Computed values

tetragonal LaAlO (space group P4/nmm, tetragonal) was studied in DFT (PBEsol) (remark: without LO-TO splitting), where its ω_max(Γ) equals 453 cm^-1.

Within SevenNet-l3i5 (machine-learned potential), monoclinic MnRh₂Se₄ (space group C2/m, monoclinic) (remark: without LO-TO splitting) is found to have an ω_max(Γ) of 230 cm^-1.

monoclinic Fe₂Co₂Ni₅ (space group C2/m, monoclinic) was studied in MEAM (force field) (remark: without LO-TO splitting), where its ω_max(Γ) equals 302 cm^-1.

CaBSbO5 (space group P3121) was studied in SevenNet-l3i5 (machine-learned potential) (remark: without LO-TO splitting), where its ω_max(Γ) equals 1077 cm^-1.

trigonal HgMg₂S₂Se (space group P3m1, trigonal) was studied in DFT (PBEsol) (remark: without LO-TO splitting), where its ω_max(Γ) equals 332 cm^-1.

Within DFT (PBEsol), triclinic Y₃CuS₆ (space group P1̄, triclinic) (remark: without LO-TO splitting) is found to have an ω_max(Γ) of 361 cm^-1.

Within SevenNet-0 (machine-learned potential), MnFe6Ge (space group P-6m2) (remark: without LO-TO splitting) is found to have an ω_max(Γ) of 248 cm^-1.

Within MACE-MPA-0 (machine-learned potential), PdNi2Si6 (space group I4/mmm) (remark: without LO-TO splitting) is found to have an ω_max(Γ) of 321 cm^-1.